First-principles data

crystal & case & method & result \\
\hline
gaseous Li(iPr-fmd) & iPr-fmd: N,N'-diisopropylformamidinato & PBE0-D3(BJ) & Li-N distance (centre to ligand) 1.886 Å; intrinsic atomic orbital charge on the central Li 0.82 e; Bader charge on the central Li 0.91 e \\
gaseous [Li(NEtMe)]2 & - & PBE0-D3(BJ) & Li-N distance (centre to ligand) 1.928 Å; intrinsic atomic orbital charge on the central Li 0.82 e; Bader charge on the central Li 0.89 e; distance between the two central atoms 2.261 Å \\